Calculated properties

* B1 In2 N2 Sb1 in P3m1: r2SCAN+rVV10 density 6.302 g/cm3, average nearest-neighbor distance ⟨d_NN⟩ 2.032 Å, a 3.414 Å, lattice parameter c 20.38 Å, average first-shell bond length around the In site 2.133 Å
* Cs2MgMnAg2S4 in C222: DFT-HSE06 density 4.081 g/cm3, average nearest-neighbor distance ⟨d_NN⟩ 2.633 Å, a 6.246 Å, unit-cell parameter b 14.37 Å, lattice parameter c 6.248 Å, average distance from the Mn site to its 4 nearest neighbors 2.466 Å
* Cu2 Ga2 Sn1 in P-3m1: DFT-PBEsol density 7.449 g/cm3, average nearest-neighbor distance ⟨d_NN⟩ 2.524 Å, a 4.122 Å, lattice parameter c 5.837 Å, average distance from the Cu site to its 11 nearest neighbors 2.899 Å
* Ag2 Al1 O4 Sc1 in R-3m: DFT-r2SCAN density 5.881 g/cm3, average nearest-neighbor distance ⟨d_NN⟩ 2.041 Å, a 3.041 Å, lattice parameter c 74.37 Å, average distance from the Ag site to its 2 nearest neighbors 2.092 Å
* ordered CuGa0.5Al0.5S2 in C2: DFT-HSE06 density 3.892 g/cm3, average nearest-neighbor distance ⟨d_NN⟩ 2.282 Å
* Ba2 F1 Li1 O2 in R-3m: DFT-HSE06 density 4.274 g/cm3, average nearest-neighbor distance ⟨d_NN⟩ 2.221 Å, a 4.062 Å, lattice parameter c 27.13 Å, average distance from the Li site to its 2 nearest neighbors 1.769 Å
* ordered CsRbHgP0.5As0.5 in Pm: DFT-r2SCAN density 4.795 g/cm3, average nearest-neighbor distance ⟨d_NN⟩ 3.069 Å, a 6.785 Å, unit-cell parameter b 7.083 Å, lattice parameter c 6.965 Å, ∠(a, c) of the conventional cell 102.5 deg
* ordered Ba0.5Ca0.5ZrO3 in Amm2: DFT-PBEsol density 5.285 g/cm3, average nearest-neighbor distance ⟨d_NN⟩ 2.144 Å, a 8.256 Å, unit-cell parameter b 5.833 Å, lattice parameter c 5.948 Å, average first-shell bond length around the Ca site 2.286 Å